According to r2SCAN+rVV10, Cs2Pt2In (Immm) has an atomic volume of 30.1 Å³/atom.
At the DFT (r2SCAN) level, Ag₅Sb₄O₁₂ (R3m) shows a net magnetization of 0.00 μ_B/atom.
At the r2SCAN+DMFT at 600 K, paramagnetic level, PbCu₂O₄ (I4₁/a) (double counting: following, kelvin: 600) shows a largest dynamically screened local magnetic moment along a single axis in the paramagnetic phase (DMFT) of 0.78 Bohr magnetons.
According to DFT (r2SCAN), the (001) surface of Ru5ZnAl7 (P4/nmm) has a work function of 4.04 eV.
According to DFT (r2SCAN), CuTiRuO6 (Cmmm) has a density of 5.57 g/cm3, a decomposition energy (negative if stable) of 43 meV/atom, an E_coh per atom of 5.20 eV/atom and a density of states at the Fermi energy of 0.25 per eV per atom.
At the hybrid DFT (HSE06) level, Na₁₈MnV₅Cl₃₆ (P2) (remark: the magnetic order is undecided) shows a largest local moment of 3.73 Bohr magnetons, a saturation magnetization of 0.10 T and an energetic preference for ferromagnetism over the lowest-lying alternative ordering of 0.0 meV per magnetic atom.
According to RPBE, LiNiSn (001) (P2₁/m) has a RPBE adsorption energy of H of -0.25 eV.
At the hybrid DFT (HSE06) level, K3Cu3As2S6 (R32) shows a formation energy per atom of -0.58 eV/atom.